Compound, Space group, Theory, Remark, E_f [eV/atom]
MgTl2SiSe4, #121, LAK, doubtful: it includes the strain energy of another functional's geometry, -0.77
Pb2CdTe3, #71, WC, doubtful: it includes the strain energy of another functional's geometry, -0.31